Calculated properties

DFT-PBEsol gives Zr2NbN3 [P-3m1] (+1% biaxial strain in the (0001) plane) a lattice parameter along the a axis of 3.215 angstrom, a c-axis length of 7.681 angstrom, a crystallographic density Dx of 7.665 g cm⁻³, a mean NN distance of 2.246 angstrom, a shortest Nb nearest-neighbour distance of 2.226 angstrom and a longest Nb bond length in the first coordination shell of 2.226 angstrom.